## 6-cation-layer unsupported (101) slab of anatase TiO2 (space group I41/amd), 2×1, bare, 2 Sc for Ti and 1 O vacancy per cell (39 Å²), dopants in the cation layer just beneath the outermost one
one-shot HSE06 on r²SCAN+rVV10 orbitals and geometries results
remark: the same calculation in r2SCAN+rVV10 missed its lab check
ΔE_seg from the slab center, negative if favorable: 0.148 eV per Sc

## unsupported 6-cation-layer (001) slab cleaved from ferroelectric o-Hf0.5Zr0.5O2 (Pca21), polarization along c, alternating Hf and Zr planes, 1×2 surface cell, 2 × (OH⁻ on +P, H⁺ on −P), 2 Sc on Hf sites and 1 O vacancy per 53 Å² cell, dopants in the surface cation layer on the +P side
LDA on r²SCAN+rVV10 geometries results
remark: the same calculation in r2SCAN+rVV10 missed its lab check; includes a lasting rearrangement of the host; includes a rearrangement of a face with the dopants in the middle
ΔE_seg from the slab center, negative if favorable: -0.100 eV per Sc